r²SCAN run on Hf₃TaC₄ (110) (space group No. 123) (remark: on (110), O next to Hf, H to C) finished: final-state energy for H₂O dissociation onto adjacent sites (r2SCAN) = -1.27 eV
r²SCAN run on Sc₂FeRh₅B₂ (space group No. 127) finished: ΔH_f = -0.8 eV per atom
r²SCAN run on ScPd₅Te (space group No. 123) finished: magnetic moment per atom = 0.0 Bohr magnetons per atom
r²SCAN run on Ti₃NiZn₂ (space group No. 99) finished: V/N = 15 A^3/atom
HSE run on Mg3TeO6 (space group R-3) finished: calculated min. direct gap = 5.45 eV, calculated fundamental gap including spin–orbit effects = 5.22 eV, D_calc = 4.48 g/cm³, energy above the convex hull of competing phases = -54 meV/atom; vs experiment: density = 4.47 g/cm³ (rhombohedral Mg3TeO6 type, X-ray density)
r2SCAN+rVV10 run on PdIn₁₅Se₁₆S₈ (space group No. 1) finished: G = 9 GPa, elastic modulus = 23 GPa
r2SCAN+rVV10 run on BaSrInNbO₆ (space group No. 216) finished: magnetic moment per atom = 0.0 Bohr magnetons per atom
r2SCAN+U run on Sr2Cu(BO3)2 (space group P21/c), (21-1) surface finished: E_surf = 0.8 J m-2
r²SCAN run on PtCuIn4 (space group P4/mmm), (100) surface finished: vacuum work function = 4.2 eV
r²SCAN run on Sn7GeO16 (space group Immm) finished: calculated bandgap = 1.8 eV
r²SCAN run on BaAg₁₂ (100) (space group No. 139) (remark: on the BaAg4 side of (100), O next to Ag and Ba, H to Ag) finished: kinetic barrier to dissociation of surface-bound H₂O with the r2SCAN meta-GGA = 0.54 eV, final-state energy for H₂O dissociation onto adjacent sites (r2SCAN) = -1.13 eV, r2SCAN saddle-point energy for H₂O dissociation = -0.14 eV
r²SCAN run on ordered Mg₀.₅Zn₀.₅O (space group No. 156) finished: bulk modulus B = 137 GPa